Simulation summary

We ran r²SCAN on the point defect Ta_{Nb} (next to 3 Hf, 3 Mo and 6 Nb) in Hf3Nb2Mo3C4 in P3m1 (25% Ta doping) and found that its mean density of states in a window of roughly ±0.4 eV centred on EF is 0.670 states/eV per atom.